Computed values

compound & space group & theory & remark & result \\
\hline
Mn6Si & R-3m & SevenNet-l3i5 (machine-learned potential) & - & G_H 71.40 GPa; E_VRH 191.0 GPa; elastic stiffness c11 377.7 GPa; elastic stiffness c12 141.7 GPa; elastic stiffness c13 98.59 GPa; elastic stiffness c33 340.3 GPa \\
As₄CoNiV₂ & No. 164 & SevenNet-l3i5 (machine-learned potential) & - & G_H 48.63 GPa; E_VRH 132.2 GPa; elastic stiffness c11 176.4 GPa; elastic stiffness c12 119.0 GPa; elastic stiffness c13 149.3 GPa; elastic stiffness c33 295.9 GPa \\
Au8Zn2Cd & C2/m & MACE-MPA-0 (machine-learned potential) & - & G_H 18.71 GPa; E_VRH 53.16 GPa; VRH Poisson's ratio 0.421; isotropic aggregate V_P 2.972 km/s; transverse sound velocity v_t of the polycrystalline aggregate 1.099 km/s; θ_D from the mean sound velocity 142.5 K \\
AlNaSSe & No. 160 & SevenNet-0 (machine-learned potential) & - & G_H 30.12 GPa; E_VRH 77.17 GPa; elastic stiffness c11 110.8 GPa; elastic stiffness c12 45.35 GPa; elastic stiffness c13 29.46 GPa; elastic stiffness c33 101.0 GPa \\
BrCl₂IPtRb₂ & No. 38 & PET-OMat-S (machine-learned potential) & - & G_H 5.44 GPa; E_VRH 13.67 GPa; VRH Poisson's ratio 0.257; isotropic aggregate V_P 2.039 km/s; transverse sound velocity v_t of the polycrystalline aggregate 1.167 km/s; θ_D from the mean sound velocity 114.6 K \\
Cs₂IrKO₆ & No. 225 & MACE-MPA-0 (machine-learned potential) & - & G_H 13.29 GPa; E_VRH 35.21 GPa; elastic stiffness c11 60.15 GPa; elastic stiffness c12 20.19 GPa; elastic stiffness c44 10.06 GPa; VRH Poisson's ratio 0.325 \\
Sc6ZrTa & Pmm2 & MACE-MPA-0 (machine-learned potential) & - & G_H 45.67 GPa; E_VRH 111.5 GPa; VRH Poisson's ratio 0.221; isotropic aggregate V_P 5.044 km/s; transverse sound velocity v_t of the polycrystalline aggregate 3.020 km/s; θ_D from the mean sound velocity 352.6 K \\
MnRuZn₄ & No. 71 & MACE-MPA-0 (machine-learned potential) & not the ground state & G_H 64.35 GPa; E_VRH 165.6 GPa; VRH Poisson's ratio 0.287; isotropic aggregate V_P 5.110 km/s; transverse sound velocity v_t of the polycrystalline aggregate 2.795 km/s; θ_D from the mean sound velocity 384.7 K \\
Fe₂Ni₃Pd₃ & No. 47 & MACE-MPA-0 (machine-learned potential) & - & G_H 82.47 GPa; E_VRH 214.4 GPa; VRH Poisson's ratio 0.300; isotropic aggregate V_P 5.471 km/s; transverse sound velocity v_t of the polycrystalline aggregate 2.925 km/s; θ_D from the mean sound velocity 412.9 K \\
Au₃V & No. 221 & hybrid DFT (HSE06) & doubtful & G_H 33.65 GPa; E_VRH 92.92 GPa; VRH Poisson's ratio 0.381; isotropic aggregate V_P 3.384 km/s; transverse sound velocity v_t of the polycrystalline aggregate 1.486 km/s; θ_D from the mean sound velocity 192.4 K \\
Cu₂Mn₂O₆Te & No. 12 & PET-OMat-S (machine-learned potential) & not the ground state & G_H 26.96 GPa; E_VRH 72.49 GPa; VRH Poisson's ratio 0.344; isotropic aggregate V_P 4.870 km/s; transverse sound velocity v_t of the polycrystalline aggregate 2.373 km/s; θ_D from the mean sound velocity 325.3 K \\
Au₅CoIn₂ & No. 25 & MACE-MPA-0 (machine-learned potential) & - & G_H 18.45 GPa; E_VRH 52.38 GPa; VRH Poisson's ratio 0.419; isotropic aggregate V_P 3.011 km/s; transverse sound velocity v_t of the polycrystalline aggregate 1.122 km/s; θ_D from the mean sound velocity 144.6 K \\
As₃Ga₂In₄P₃ & No. 156 & GAM & - & G_H 32.53 GPa; E_VRH 80.41 GPa; elastic stiffness c11 98.24 GPa; elastic stiffness c12 30.37 GPa; elastic stiffness c13 22.55 GPa; elastic stiffness c33 109.2 GPa \\
Au₃NbSe₃Te & No. 160 & PET-OMat-S+D3(BJ) (machine-learned potential) & - & G_H 17.70 GPa; E_VRH 44.55 GPa; elastic stiffness c11 57.88 GPa; elastic stiffness c12 21.07 GPa; elastic stiffness c13 19.36 GPa; elastic stiffness c33 44.16 GPa \\
α-yttrium sulfide fluoride & - & DFT-LDA & - & G_H 68.90 GPa; E_VRH 174.8 GPa; elastic stiffness c11 210.3 GPa; elastic stiffness c12 82.66 GPa; elastic stiffness c13 86.70 GPa \\
Cd₅MgSe₄Te₂ & No. 156 & DFT (PBEsol) & - & G_H 14.25 GPa; E_VRH 38.81 GPa; elastic stiffness c11 67.10 GPa; elastic stiffness c12 39.51 GPa; elastic stiffness c13 33.69 GPa \\